At the optB86b-vdW level, PbBi2Po4 (R-3m) shows a magnetic moment of 0.00 μB/atom. According to r²SCAN+rVV10, WMoTe$_{2}$ (P$\bar{6}$, #174) has a magnetic moment of 0.00 μB/atom. At the r²SCAN+rVV10 level, YbBC (P-6m2) shows a magnetic moment of 0.00 μB/atom. According to r²SCAN+rVV10, BaNH (I4mm) has a magnetic moment of 0.00 μB/atom. According to PBEsol, Ti$_{2}$W$_{3}$Tc (P4/mmm, #123) has a magnetic moment of 0.00 μB/atom. According to r²SCAN+rVV10, CaTe$_{2}$Br (C2, #5) has a magnetic moment of 0.00 μB/atom. At the r²SCAN+rVV10 level, CuSi2AsP2 (Cc) shows a magnetic moment of 0.00 μB/atom. At the r²SCAN+U level, CuCrF$_{6}$ (R$\bar{3}$, #148) shows a magnetic moment of 0.12 μB/atom. At the r²SCAN+rVV10 level, Fe$_{2}$NbIn (Fm$\bar{3}$m, #225) shows a magnetic moment of 0.00 μB/atom. At the r2SCAN level, YZnAlSi (Pmm2, #25) shows a magnetic moment of 0.00 μB/atom. At the r²SCAN+D4 level, LiAu(OH)2 (Ibam) shows a magnetic moment of 0.00 μB/atom. At the r²SCAN+rVV10 level, NaGe$_{3}$TaO$_{9}$ (P$\bar{6}$c2, #188) shows a magnetic moment of 0.00 μB/atom. At the r²SCAN+D4 level, As$_{5}$Te$_{7}$I (Cm, #8) shows a magnetic moment of 0.00 μB/atom. According to r²SCAN+rVV10, K$_{2}$P$_{2}$S$_{6}$ (Immm, #71) has a magnetic moment of 0.00 μB/atom. According to r2SCAN, Ca$_{2}$LaAlO$_{5}$ (P4mm, #99) has a magnetic moment of 0.00 μB/atom. According to r²SCAN+rVV10, Hg$_{2}$ZnCl$_{4}$ (Pnma, #62) has a magnetic moment of 0.00 μB/atom. According to r2SCAN, Y$_{2}$Mg$_{4}$Cd$_{2}$Te (I4/mmm, #139) (remark: the magnetic order is undecided) has a magnetic moment of 0.15 μB/atom. According to r2SCAN, LiNb2S4 (P-3m1) has a magnetic moment of 0.00 μB/atom. At the r²SCAN+rVV10 level, NbCl$_{5}$ (I4/m, #87) shows a magnetic moment of 0.00 μB/atom. According to r²SCAN+rVV10, SrI$_{2}$ (Pnma, #62) has a magnetic moment of 0.00 μB/atom. According to r²SCAN+D4, TeCl$_{2}$ (P2$_{1}$/m, #11) has a magnetic moment of 0.00 μB/atom. According to HSE06+D3, Y$_{2}$CI$_{2}$ (P$\bar{3}$m1, #164) has a magnetic moment of 0.00 μB/atom. At the r²SCAN+rVV10 level, CsNiF$_{5}$ (Immm, #71) (remark: the magnetic order is undecided) shows a magnetic moment of 0.08 μB/atom. At the r2SCAN level, BaMgPb (P4/nmm, #129) shows a magnetic moment of 0.00 μB/atom. According to r2SCAN, NaLiSO4 (Pnma) has a magnetic moment of 0.00 μB/atom. According to r2SCAN, Sr$_{3}$Ga$_{2}$ON$_{2}$ (I4/mmm, #139) has a magnetic moment of 0.00 μB/atom. According to r2SCAN, hexagonal BaTiSe$_{3}$ has a magnetic moment of 0.00 μB/atom. According to PBE, BaAu$_{2}$Bi$_{2}$ (Cmmm, #65) has a magnetic moment of 0.00 μB/atom. According to r²SCAN+U, K$_{3}$NaNi$_{2}$O$_{8}$ (P$\bar{3}$m1, #164) has a magnetic moment of 0.00 μB/atom. According to r2SCAN, RbW3O9 (P6/mmm) has a magnetic moment of 0.00 μB/atom. According to HSE06+D3, ThZrSe6 (Pm) has a magnetic moment of 0.00 μB/atom. According to r2SCAN, La$_{2}$YbNi$_{2}$ (Cmmm, #65) (remark: the magnetic order is undecided) has a magnetic moment of 0.00 μB/atom.